- NH-functionalized TiN(111) with all sites of the next N plane taken by NH, reaction N-H* + RuCp2 → N-Ru(C5H5)* + CpH (RuCp2 = bis(cyclopentadienyl)ruthenium), supercell area of 0.93 nm²: r²SCAN+rVV10 (remark: not checked against measurements) reaction energy from the separated reactants to the separated products 0.91 eV
- clean W(110) surface, WF6 adsorbed, supercell area of 1.13 nm²: transition-state theory on optB88-vdW//r²SCAN+rVV10 (remark: not checked against measurements; a lower, reacted state exists) Arrhenius E$_a$ for molecular desorption at 250 °C 1.65 eV, log10 of the rate constant for non-dissociative desorption in s⁻¹ at 150 °C -2.7, log10 of the rate constant for non-dissociative desorption in s⁻¹ at 250 °C 1.1, log10 of the rate constant for non-dissociative desorption in s⁻¹ at 350 °C 3.7, log10 of the rate constant for non-dissociative desorption in s⁻¹ at 450 °C 5.5
- amorphous SiO$_2$ with 4.1×10¹⁴ OH/cm², reaction Ru(tmm)(CO)3 → Ru(tmm)(CO)2* + CO (Ru(tmm)(CO)3 = tricarbonyl(trimethylenemethane)ruthenium) at a full inhibitor layer of (dimethylamino)dimethyl(octyl)silane (bound by SiMe2(nOct)(NMe2) + H* → SiC10H23* + C2H7N; 2.8 per nm²), less one molecule per cell,, supercell area of 1.45 nm²: rev-vdW-DF2//r²SCAN+rVV10 (remark: not checked against measurements; an unconfirmed saddle; one patch of a glass that a learned potential made; the reference layer relaxed to a lower form; the slab has a lower form) transition-state level, with the zero of energy at the separated reactants 1.30 eV, E$_a$ from the adsorbed state 1.92 eV, transition-state energy difference between the inhibited and uninhibited surfaces (inhibited − uninhibited, each at its best site) 0.21 eV
- clean Ru(0001) surface, reaction Ru(EtCp)2 → C14H17Ru* + H* (by C-H scission; Ru(EtCp)2 = bis(ethylcyclopentadienyl)ruthenium) at a full inhibitor layer of pinacolborane (bound by HBpin → BC6H12O2* + ½ H2; 2.5 per nm²), less one molecule per cell,, supercell area of 1.57 nm²: rev-vdW-DF2//r²SCAN+rVV10 (remark: not checked against measurements; an unconfirmed saddle) transition-state level, with the zero of energy at the separated reactants -0.14 eV, E$_a$ from the adsorbed state 0.11 eV, transition-state energy difference between the inhibited and uninhibited surfaces (inhibited − uninhibited, each at its best site) 1.70 eV
- amorphous HfO$_2$ with 6.7×10¹⁴ OH/cm², reaction O-H* + ZrCl4 → O-ZrCl3* + HCl at a full inhibitor layer of (dimethylamino)trimethylsilane (bound by SiMe3(NMe2) + H* → SiC3H9* + C2H7N; 2.5 per nm²), 1.19 nm² supercell, gas pressure 10 Pa: transition-state theory on optB88-vdW//r²SCAN+rVV10 (remark: not checked against measurements; one patch of a glass that a learned potential made; with estimated vibrations) Arrhenius activation energy E$_a$ with the adsorbed state as initial state, T = 250 °C 0.82 eV, log10[k(250 °C)/s⁻¹] for the adsorbed precursor state reacting 5.2, log k$_b$ (base 10, backward reaction, s⁻¹) at 250 °C 10.1, log10 of the reaction probability per surface collision at 250 °C -3.1
- clean Cu(111) surface, reaction Ru(chd)(CO)3 → Ru(CO)3* + chd* (Ru(chd)(CO)3 = tricarbonyl(1,3-cyclohexadiene)ruthenium) at a full inhibitor layer of acetylacetone (enol) (bound by Hacac → C5H7O2* + ½ H2; 2.7 per nm²), less one molecule per cell,, supercell area of 1.48 nm²: rev-vdW-DF2//r²SCAN+rVV10 (remark: not checked against measurements; a higher saddle may lie on the way; the inhibitors move aside, over an unknown barrier) transition-state level, with the zero of energy at the separated reactants -0.31 eV, E$_a$ from the adsorbed state 0.45 eV, transition-state energy difference between the inhibited and uninhibited surfaces (inhibited − uninhibited, each at its best site) 0.21 eV